Calculated properties

CsAg2NbBr8 in P-1 was studied in r2SCAN+rVV10, where its cell volume per atom equals 33.3 Å³/atom. Ca10Ge6F in I-42m was studied in r2SCAN, where its cell volume per atom equals 25.5 Å³/atom.